Calculations on HgIn₄Bi₄Se (R3m, No. 160) with PBEsol (remark: without LO-TO splitting) yield a highest-frequency Γ mode without LO–TO splitting of 189 cm^-1. With PET-OMat-S+D3(BJ) (machine-learned potential), we obtain for CdCu₂GeTeSe₃ (Cm, No. 8) (on the lattice of MgCu2GeTeSe3) (remark: without LO-TO splitting) a highest-frequency Γ mode without LO–TO splitting of 266 cm^-1.